Computed values

Task: estimate the HSE06@PBE result for a (11$\bar{2}$0)-oriented surface of ordered Cd$_{0.5}$Zn$_{0.5}$S (P3m1, no. 156) (8.0 Å film).
Answer: theoretical smallest direct gap 3.071 eV

Q: What does PBEsol give for a (100)-oriented surface of YSc$_2$InN$_4$ (I$\bar{4}$m2, no. 119) (9.3 Å film)?
A: The γ$_{surf}$ is 1.0 J/m2.

Q: What does r2SCAN+rVV10 give for a neutral selenium vacancy (V$_\text{Se}$) (site 1 of 4) in NbW$_3$Se$_8$ (Pmm2, no. 25) (24-atom cell)?
A: The N(E) within ~0.4 eV of E$_F$ is 0.284 states/eV per atom.

Task: estimate the PBEsol result for a neutral titanium vacancy (Vac$_\text{Ti}$) in HfTiVN$_3$ (P3m1, no. 156) (24-atom cell, from the pure elements).
Answer: defect formation energy 3.2 eV

Task: estimate the PBEsol result for a (11$\bar{2}$0)-oriented surface of Fe$_2$AsI (P$\bar{6}$m2, no. 187) (5.6 Å film).
Answer: magnetization M 1.3 μ_B/atom

Task: estimate the r2SCAN result for a neutral iridium-on-vanadium antisite (Ir$_\text{V}$) in VIr$_3$ (I4/mmm, no. 139) (32-atom cell).
Answer: mean outward displacement of first-shell atoms from the defect site 0.025 Å and largest atomic shift in the host crystal 0.032 Å

Q: What does PBE+D3(BJ) give for a nitrogen-on-selenium substitution (N$_\text{Se}$) in NbWS$_2$Se$_2$ (P$\bar{6}$m2, no. 187) (12.5% N)?
A: The N(E) within ~0.4 eV of E$_F$ is 0.346 states/eV per atom.

Q: What does PET-MAD-S 1.6 (machine-learned potential) give for a (11$\bar{2}$0)-oriented surface of PdPtF$_6$ (R$\bar{3}$, no. 148) (10.5 Å film)?
A: The γ$_{surf}$ is 0.6 J/m2.

Q: What does PBE give for a (010)-oriented surface of bismuth selenide iodide (BiSeI) (Pnma, no. 62) (6.3 Å film)?
A: The IP is 5.5 eV.
As measured, BiSeI (Pnma) has an ionisation energy of 6.3 eV (approximate; BiOI contamination observed on sample surface).

Q: What does PET-OMAD-S (machine-learned potential) give for Y$_3$ScCu$_4$ (Im$\bar{3}$m, no. 229)?
A: The Hill shear modulus is 35.05 GPa, the Hill-averaged Young's modulus is 91.20 GPa, the highest Γ-point phonon frequency of the simulation cell is 178.2 cm-1, the ν$_H$ is 0.301, the longitudinal sound speed in the polycrystalline material is 4.485 km s⁻¹ and the polycrystalline shear wave velocity is 2.393 km s⁻¹.

Task: estimate the PBEsol result for TaNbO$_5$ (Pm, no. 6).
Answer: a 3.841 Å, unit-cell parameter b 3.854 Å and unit-cell parameter c 6.775 Å

Task: estimate the PBEsol result for a (11$\bar{2}$0)-oriented surface of Hg$_3$S$_2$Te (P3m1, no. 156) (8.8 Å film).
Answer: IP 5.3 eV

Q: What does BLYP give for TiVO4 (Cmmm)?
A: The N(E) within ~0.2 eV of E$_F$ is 0.468 states/eV per atom, the spin polarisation near the Fermi level is 99.42 % and the maximum local spin moment is 0.921 μB.

Q: What does PBEsol give for a (001)-oriented surface of yttrium(III) phosphide (YP) (Fm$\bar{3}$m, no. 225) (8.4 Å film)?
A: The γ$_{surf}$ is 0.9 J/m2.

Task: estimate the MACE-MPA-0 (machine-learned potential) result for VNiSi (F$\bar{4}$3m, no. 216).
Answer: cell volume per atom 14 Å3/atom

Task: estimate the PBE result for a (100)-oriented surface of tin(IV) oxide (SnO$_2$) (I4/m, no. 87) (16.2 Å film).
Answer: mean nearest-neighbour distance 2.069 Å, film thickness (nucleus to nucleus) 15.78 Å and shortest interatomic distance 2.018 Å

Task: estimate the PBE result for a neutral magnesium vacancy (V$_\text{Mg}$) in B4 magnesium monoxide (48-atom cell).
Answer: net spin magnetisation per cell 2 μB and maximum local spin moment 0.343 μB

Q: What does LAK give for a phosphorus-on-silicon substitution (P$_\text{Si}$) (site 4 of 9) in ordered Ge$_{0.4375}$Si$_{0.5625}$ (P3m1, no. 156) (1 in 27) (remark: doubtful: it includes the strain energy of another functional's geometry)?
A: The substitutional energy is 0.7 eV.

Task: estimate the PBE result for a (010)-oriented surface of NbPt$_2$ (Immm, no. 71) (7.9 Å film).
Answer: E$_{vac}$ − E$_F$ 4.4 eV

Q: What does PET-OMAD-S (machine-learned potential) give for a boron-on-carbon substitution (B$_\text{C}$) (site 2 of 4) in NbSi$_3$C$_4$ (P3m1, no. 156) (1 in 16)?
A: The substitutional energy is 1.2 eV.

Q: What does MACE-MPA-0 (machine-learned potential) give for a (110)-oriented surface of B3 aluminum monophosphide (9.7 Å film)?
A: The γ$_{surf}$ is 0.9 J/m2.

Task: estimate the PBEsol result for a carbon-on-nitrogen substitution (C$_\text{N}$) (site 3 of 4) in Hf$_8$N$_5$ (P$\bar{4}$m2, no. 115) (1 in 10).
Answer: substitutional energy 1.9 eV

Q: What does HSE06 give for a (110)-oriented surface of aluminium arsenide (AlAs) (10.1 Å film)?
A: The EA is 4.4 eV.
In experiments on AlAs (zincblende, F-43m), the electron affinity is 3.5 eV (298 K).

Q: What does LDA+U give for a (010)-oriented surface of Li$_2$MnO$_2$F (Cc, no. 9) (13.1 Å film)?
A: The magnetization M is 0.7 μ_B/atom.